Simulation summary

Q: What does PBEsol give for NaIn₂GaCl₄ in #10?
A: The bulk modulus is 24 GPa.